{"formula": "P42/nmc-phase Hf0.5Zr0.5O2 whose cation sites are 6.25% Al and whose O sites are 1.56% vacant, the vacancies compensating the dopant", "case": "film constrained in plane to the (001) net of the polar phase, biaxially strained by -1%, own lowest-energy orientation, alloy modeled by one Hf15Zr15Al2O63 SQS", "xc": "r2SCAN+rVV10", "average QTAIM atomic charge of Al [e]": 2.59, "average QTAIM atomic charge of Hf [e]": 2.72, "average QTAIM atomic charge of Zr [e]": 2.69, "average QTAIM atomic charge of O [e]": -1.37}
{"formula": "Ni5Ge3", "sg": "C2/c", "case": "r2SCAN structure, axes c < b < a", "xc": "r2SCAN+SOC + Boltzmann transport with a constant mean free path", "remark": "the same calculation in r2SCAN missed its lab check", "direction-averaged initial slope dρ_H/dB of the ordinary Hall resistivity at 295 K (negative if electron-like) [×10⁻¹⁰ m³/C]": 0.578}
{"formula": "beta-Si3N4", "sg": "P63/m", "case": "Sb on N's site, on the N site with 3 Si neighbours at a mean 1.74 Å, net spin 0 μB at charge +2 and 1 μB at charge +1, in a metastable form at charge +2", "xc": "HISS", "remark": "it has rearranged away from the named sites; one charge is never the lowest (negative U); such values missed their lab check", "Franck–Condon energy E_FC in final charge state +2, from the ground-state geometry of initial charge state +1 [eV]": 1.37, "S_HR in charge state +2, from the geometry of charge state +1": 32, "accepting-mode phonon energy ħΩ for charge state +2, along the +2/+1 configuration coordinate [meV]": 38, "Franck–Condon energy E_FC in final charge state +1, from the ground-state geometry of initial charge state +2 [eV]": 1.27, "S_HR in charge state +1, from the geometry of charge state +2": 31, "accepting-mode phonon energy ħΩ for charge state +1, along the +2/+1 configuration coordinate [meV]": 36}
{"formula": "transfer of a single chlorine atom from adsorbed Al(N(CH3)2)Cl2 to the aluminum-terminated Al3Ta(110) surface leaving adsorbed Al(N(CH3)2)Cl", "xc": "rev-vdW-DF2", "remark": "this method puts whole depositions too far uphill", "reaction energy for separately adsorbed reactants and products [eV]": 0.51}
{"formula": "gaseous Mo(CO)(NO)⁻", "case": "singlet, anion of: carbonyl(nitrosyl)molybdenum", "xc": "PBE0-D3(BJ)//ωB97X-D3(BJ)", "remark": "the triplet is spin-contaminated, so the true gap may differ much", "E(triplet) − E(singlet) [eV]": 0.21}
{"formula": "cubic InP", "sg": "F-43m", "case": "indium vacancy (V_In), charge 0, spin 1/2, about Cs symmetry, nucleus: P with 4 In at 2.54 to 2.62 Å, 6.15 Å from the atom with the most spin, mean of 2 alike", "xc": "DD-PBE0 on HSE06 geometries", "remark": "a lower, rearranged state exists; the state is in doubt; the isotropic part lacks core polarization", "³¹P Fermi contact hyperfine constant [MHz]": 146, "³¹P anisotropic hyperfine coupling constant b (A∥ = a + 2b) [MHz]": 8.14}
{"formula": "bare Mo(110)", "case": "reaction C4H10O3P* → C4H10O2P* + O* at a full inhibitor layer of butylphosphonic acid (bound by BuPO3H2 → PC4H10O3* + ½ H2; 5.9 per nm²), 1.54 nm² cell", "xc": "optB88-vdW//r2SCAN+rVV10", "remark": "r2SCAN+rVV10 missed its lab check on layers' densities and losses; other bonds change too; the products may lie far above their lowest places", "ΔE_rxn (adsorbed products) [eV]": 0.12}
{"formula": "Ti substituting for Si at the coincidence interface of C54 TiSi2(001) with Ti-terminated TiN(111)", "case": "one antisite per 1.38 nm² of interface, 7:19 surface-cell match, rotation angle 4.2°, TiN under -3.1% and -3.6% in-plane strain, a shortest, c longest", "xc": "DFT-PBEsol", "remark": "the same calculation in r2SCAN missed its lab check; an idealized interface, with no sites tried inside the TiN; a lower, rearranged form isn't counted; the host has moments that may be an artifact; the interface was relaxed in a higher electronic state; the conductor would break within itself first", "negative of the Rice–Wang embrittling potency for an antisite atom on the TiN fracture surface [eV]": 1.40}
{"formula": "reactant complex of the gas-phase reaction HfCp2Cl2 + Si(OH)3(Si(OH)3) → Hf(Si(OH)3)Cp2Cl + SiCl(OH)3", "case": "singlet; second reactant: a molecular model of an oxygen vacancy, which is an Si-Si bond; surface modeled: silica", "xc": "PBE0-D3(BJ)//ωB97X-D3(BJ)", "remark": "not checked against measurements", "enthalpy relative to the separated reactants at 298 K [kJ/mol]": -40.2}
{"formula": "gas-phase dissociative electron attachment e⁻ + TiCl3(OtBu) → TiCl2(OtBu) + Cl⁻", "xc": "r2SCAN-D4//ωB97X-D3(BJ)", "remark": "not checked against measurements", "thermochemical onset at 0 K [eV]": 0.75}
{"formula": "dissociative electron attachment to gas-phase ReO2(NH2) yielding ReO(NH2)⁻ + O", "xc": "r2SCAN-D4//ωB97X-D3(BJ)", "remark": "not checked against measurements; a ground state's spin is unsure", "thermochemical onset at 0 K [eV]": 6.17}
{"formula": "gaseous GeCl2(NH2)", "case": "name: amidodichlorogermanium", "xc": "ωB97M-V without VV10//ωB97X-D3(BJ)", "remark": "not checked against measurements", "mean static electronic polarizability ⟨α⟩ [Å3]": 10.7}